Formula; System; Method; Remark; Result
aqueous cleavage of the Ga-O bond of Ga(OH)2(H2O)-OIn(OH)2(H2O) (a cluster model of an oxide of In, Ga, Zn or Sn, such as IGZO or ITO) by H2O2 (keeping its O-O bond); 3 additional explicit H₂O, etchant at 1 mol L⁻¹, path starting with binding of the new group at the metal center; LC-ωPBE-D3(BJ)/SMD//B3LYP-D4; "this method missed its lab check; the metal has fewer neighbors than in many solids, so may react far more easily than its film; the metal may hold too few waters; ωB97M-V's barriers on metals are below measured ones; forms with a further bridge, which can be much lower, were left out"; "maximum Gibbs energy rise from the reactants or any minimum to a later transition state at 25 °C 43.9 kJ/mol; common logarithm of the transition-state theory (TST) rate per bond per second in 1 molar etchant at 25 °C 5.1"
HF-aided reaction of Si(OH)3-NH2 (SiN cluster model) with liquid water to break the Si-N bond; 3 additional explicit waters, etchant concentration 1 mol/L, associative mechanism, alternative to the lowest-energy path located; ωB97M-V/SMD//B3LYP-D4; "this method missed its lab check; ωB97M-V's Si-N barriers are far below those from measured etch rates"; maximum Gibbs energy rise from the reactants or any minimum to a later transition state at 25 °C 54.2 kJ/mol
the aqueous cleavage of the Si-Si bond of Si(OH)3-SiH3 (a cluster model of silicon) by HO2⁻ (keeping its O-O bond); 3 further explicit waters, etchant at 1 mol/L, associative path; PBE0-D3(BJ)/SMD//B3LYP-D4; this method missed its lab check; "maximum Gibbs energy rise from the reactants or any minimum to a later transition state at 25 °C 54.2 kJ/mol; common logarithm of the transition-state theory (TST) rate per bond per second in 1 molar etchant at 25 °C 3.3"
aqueous cleavage of the Si-Ge bond of Si(OSiH3)3-GeH3 (a cluster model of SiGe under its native oxide) by water; associative mechanism, in pure water, 3 extra water molecules treated explicitly; ωB97M-V/C-PCM//B3LYP-D4; "this method missed its lab check; ωB97M-V's barriers for Ge and SiGe are far above those from measured etch rates"; "maximum Gibbs energy rise from the reactants or any minimum to a later transition state at 25 °C 100.1 kJ/mol; log10 of the reaction rate per bond in 1/s from the Eyring equation for pure water at 25 °C -4.7"
the aqueous cleavage of the Si-N bond of SiF3-NHSiH3 (a cluster model of silicon nitride) by NH3; 3 further explicit waters, etchant at 1 mol/L, associative path; ωB97M-V/C-PCM//B3LYP-D4; "this method missed its lab check; ωB97M-V's Si-N barriers are far below those from measured etch rates"; "maximum Gibbs energy rise from the reactants or any minimum to a later transition state at 25 °C 49.7 kJ/mol; common logarithm of the transition-state theory (TST) rate per bond per second in 1 molar etchant at 25 °C 4.1"
GeH(SiH3)2-GeH3/H2O etch reaction (SiGe cluster model, Ge-Ge bond breaking, aqueous); 3 additional explicit water molecules, pure water, direct pathway without an adduct, not the lowest path found; PBE0-D3(BJ)/SMD//B3LYP-D4; "this method missed its lab check; a structure keeps a stray imaginary mode; ωB97M-V's barriers for Ge and SiGe are far above those from measured etch rates"; maximum Gibbs energy rise from the reactants or any minimum to a later transition state at 25 °C 194.3 kJ/mol
Si-N cleavage reaction in silicon nitride wet etching by aqueous OH⁻ (model cluster Si(NH2)(OH)2-N(SiH3)2); associative pathway, 3 additional explicit waters, etchant concentration 1 mol/L; ωB97M-V/SMD//B3LYP-D4; "this method missed its lab check; ωB97M-V's Si-N barriers are far below those from measured etch rates"; "maximum Gibbs energy rise from the reactants or any minimum to a later transition state at 25 °C 49.7 kJ/mol; common logarithm of the transition-state theory (TST) rate per bond per second in 1 molar etchant at 25 °C 4.1; Eyring log(k_2/M⁻¹ s⁻¹) per bond at 25 °C and infinite dilution 4.9"
HF-induced Si–Si bond scission in the silicon model cluster SiHF2–SiH3 in the aqueous phase; associative pathway, 3 additional explicit waters, etchant concentration 1 mol/L; LC-ωPBE-D3(BJ)/SMD//B3LYP-D4; this method missed its lab check; "maximum Gibbs energy rise from the reactants or any minimum to a later transition state at 25 °C 94.0 kJ/mol; common logarithm of the transition-state theory (TST) rate per bond per second in 1 molar etchant at 25 °C -3.7"